DFT results

glassy InGaZnO4, In atom (bonded to 6 O; 2.60 Å from the defect) at interstitial H (charge +1; as a hydroxyl; nearest metals In at 2.6 Å, In at 2.7 Å, Ga at 3.0 Å, Ga at 3.0 Å and Zn at 3.4 Å) by DFT-r2SCAN (remark: not checked against measurements; a learned potential made the glass; without the cell's charged background, about 0.2 eV higher per unit of positive charge; with the core hole its sign may differ) -> initial-state In 1s core-level binding energy shift relative to the In average in the defect-free film -0.28 eV, initial-state ΔBE(In 1s) vs. the same atom without the defect -0.11 eV
OH-terminated α-cristobalite SiO2(101) bearing 4.9 single Si–OH groups per square nanometer, Hf atom (in Br2HHfS; bonded to S and 2 Br, and to 2 O of the surface) of the adsorbed product of the step O-HfBr3* + H2S → O-HfBr2(SH)* + HBr (earlier: HfBr4 binds at O-H and loses Br as HBr), coverage 0.61 per nm² by r²SCAN on r²SCAN+rVV10 geometries (remark: the product may have lower forms) -> net Bader charge of the hafnium atom in the ground state 2.35 e, net Bader charge of the core-ionized hafnium atom, core-hole charge included 2.32 e, core-hole-induced increase in the adsorbate's Bader electron count (overestimates CT) 0.28